DFT results

## beta-Al2TiO5 (Cmcm)
HSE06 results
calculated E<sub>g</sub>: 4.8 eV

## Sr2CuN2 (I4/mmm)
r2SCAN results
calculated E<sub>g</sub>: 0.0 eV

## NaDySe<sub>2</sub> (sodium dysprosium selenide) (R-3m)
HSE06 results
remark: 4f levels left out
calculated E<sub>g</sub>: 2.6 eV

## SrCa15Bi32O64 (C2/m)
r²SCAN+rVV10 results
calculated E<sub>g</sub>: 2.1 eV

## dolomite-type MgSn(BO<sub>3</sub>)<sub>2</sub>
DD-RSH-CAM with spin-orbit coupling results
calculated E<sub>g</sub>: 7.8 eV

## Cu<sub>2</sub>MgSiSe<sub>3</sub>S (Cm)
HSE06 results
calculated E<sub>g</sub>: 2.3 eV

## Fe<sub>5</sub>B<sub>2</sub>P (I4/mcm)
r2SCAN results
calculated E<sub>g</sub>: 0.0 eV

## MgCdZn2Te4 (I-42m)
HSE06 results
calculated E<sub>g</sub>: 2.1 eV

## KLuMgSe3 (Cmcm)
HSE06 results
calculated E<sub>g</sub>: 3.4 eV

## Li<sub>5</sub>SbO<sub>5</sub> (C2/c)
r2SCAN results
calculated E<sub>g</sub>: 3.4 eV

## Cu<sub>2</sub>SiSe<sub>3</sub> (Cc)
DD-r²SCANH with spin-orbit coupling results
calculated E<sub>g</sub>: 1.2 eV

## perovskite scandium chromite
HSE06 results
calculated E<sub>g</sub>: 4.3 eV

## sodium metasilicate (Cmc2<sub>1</sub>)
r2SCAN results
calculated E<sub>g</sub>: 4.6 eV

## Ca8Sn15GeO40 (Cm)
HSE06 results
calculated E<sub>g</sub>: 3.3 eV

## LiLa<sub>4</sub>AuO<sub>8</sub> (lithium lanthanum gold oxide) (Cmmm)
r2SCAN results
calculated E<sub>g</sub>: 2.1 eV

## Sr<sub>2</sub>BiRuO<sub>6</sub> (strontium bismuth ruthenium oxide) (C2/m)
HSE06 results
calculated E<sub>g</sub>: 1.2 eV